Calculated properties

layered lithium niobite, lead replacing niobium, 1 of 8 replaced
functional: AM05
remark: doubtful: it includes the strain energy of another functional's geometry
substitutional energy: 7.51 eV

hexagonal Mn2Ge [P63/mmc, no. 194], nickel replacing germanium, 1 of 12 replaced
functional: PET-OMat-S (machine-learned potential)
substitutional energy: 0.63 eV

rhombohedral MgZn6S7 [R3m, no. 160], chlorine replacing sulfur (site 7 of 7), 1 of 21 replaced
functional: LDA
remark: doubtful: it includes the strain energy of another functional's geometry
substitutional energy: 1.68 eV

triclinic CuWO4 [P-1], In substituting for W, 1 in 4
functional: PBEsol
remark: not the ground state; doubtful
substitutional energy: 6.25 eV

rhombohedral La2GeI2 [R-3m, no. 166], phosphorus replacing germanium, 1 of 7 replaced
functional: HSE06+D3(BJ)
remark: doubtful: it includes the strain energy of another functional's geometry
substitutional energy: -1.89 eV

rhombohedral Sc2CoSnO6 [R3, no. 146], sulfur replacing oxygen (site 1 of 2), 1 of 24 replaced
functional: r2SCAN
substitutional energy: 3.82 eV

A15 Nb3Ir, palladium replacing niobium, 1 of 24 replaced
functional: r2SCAN+rVV10+SOC
remark: doubtful: it includes the strain energy of another functional's geometry
substitutional energy: 0.64 eV

PbO2 [Pnma], Pt substituting for Pb, 1 in 8
functional: rVV10
remark: doubtful: it includes the strain energy of another functional's geometry
substitutional energy: 1.06 eV

tetragonal K3Ni2F7 [I4/mmm, no. 139], barium replacing potassium (9-fold site), 1 of 6 replaced
functional: r2SCAN
remark: not the ground state; doubtful
substitutional energy: -1.10 eV

cubic dititanium carbide, yttrium replacing titanium, 1 of 32 replaced
functional: LDA
remark: doubtful: it includes the strain energy of another functional's geometry
substitutional energy: 1.62 eV

monoclinic Nb2O2F3 [C2/c, no. 15], chlorine replacing oxygen, 1 of 8 replaced
functional: r2SCAN+D3(BJ)
remark: doubtful: it includes the strain energy of another functional's geometry
substitutional energy: 3.70 eV

NaCl-type baria, arsenic replacing oxygen, 1 of 16 replaced
functional: r2SCAN+D3(BJ)
substitutional energy: 5.90 eV